Computed values

RPBE ΔSCF on r2SCAN+rVV10 geometries run on bare TiN(100), surface Ti atom (bonded to 5 N, and to C of the adsorbate; 0.1 Å below the adsorbate-free surface's top heavy atom; one of 4 alike) beside reacted CF (split into C (on N and Ti) and F (on Ti)), coverage 0.86 per nm² (remark: its lab check passed, but had no case like this; other products may be lower) finished: core-level Ti 2p3/2 binding-energy shift (relative to the substrate's own line) = 0.11 eV
r2SCAN ΔSCF on r2SCAN+rVV10 geometries run on (001)-oriented anatase TiO2 after surface hydroxylation (4.7 × 10¹⁴ terminal OH groups/cm²), surface Ti atom (bonded to 5 O, and to O of the adsorbate; 1.6 Å below the adsorbate-free surface's top heavy atom; one of 2 alike) beside intact adsorbed Si(nPr)(OMe)3, θ = 0.78 nm⁻² (remark: its lab check passed, but had no case like this; the real surface's full reconstruction is left out; less sure, as electrons probably drifted into a level that the hole pulls down; less sure for a transition metal in a compound) finished: core-level Ti 2p3/2 binding-energy shift (relative to the substrate's own line) = -0.09 eV, final-state (screening) part of the Ti 2p3/2 shift (relative to the substrate's own line) = 0.12 eV